* Si: silicon with 1 B and 1 Si added, structure 964afa: PBEsol E_rel (start = 0) 0.37 eV
* HfO2: the (−111) surface of monoclinic HfO2 with 2 F and 2 H added, and 1 O removed, structure 44a485: r²SCAN E_rel (start = 0) -3.19 eV